Simulation summary

TASK gives interstitial carbon close to the interface of SiO2 with the (11-20) face of 4H-SiC (2.2 Å into the amorphous SiO2 from interface 1, bonded to 1 O + 1 Si at charge +2, bonded to 1 O + 2 Si at charge -2) (remark: one site in one model; one charge is only metastable; includes a wider rearrangement of the stack; the defect moves or rebonds away from this site; the same calculation in HSE06 missed its lab check) a thermodynamic transition level ε(+2/+1) relative to the 4H-SiC valence band maximum of -0.84 eV.